Compound & Case & Functional & Bader charge of the Hg atom (defect charge 0) [e] & Bader charge of the Hg atom (defect charge -1) [e] \\
\hline
wurtzite gallium nitride & mercury substitutional on gallium (HgGa) & r2SCAN & 0.72 & 0.65 \\